Simulation summary

Q: What does rev-vdW-DF2//r²SCAN+rVV10 give for the etch step (*O)3SiF + HF(g) + HF(g) → (*O)2SiF2 + *OH + HF(g) (HF breaking the Si-O back bond, with a second HF as the proton's relay) on α-cristobalite SiO2(101) slab terminated with F at an areal density of 4.9 nm⁻² (1.63 nm² cell) (remark: r2SCAN+rVV10 missed its lab check on barriers)?
A: The activation barrier (from the adsorbed state) is 0.88 eV, the transition-state energy (relative to the separated reactants) is 0.26 eV and the reverse barrier (from the adsorbed products) is 0.38 eV.

Q: What does r²SCAN+rVV10 give for the etch step (*Si)2(*SiCl)Si• + CF3I(g) → (*Si)2(*SiCl)SiI + CF3(g) (the dangling bond taking I from CF3I) on Cl/Si(100)-(2×1) with Cl-Si-Si-Cl dimers (1.18 nm² cell) (remark: this method missed its lab check on barriers; no saddle was found; semilocal DFT tends to lower or remove radicals' barriers)?
A: The activation barrier (from the start of the path) is 0.00 eV and the overall barrier (largest rise from any state to a later one, desorption included) is 0.16 eV.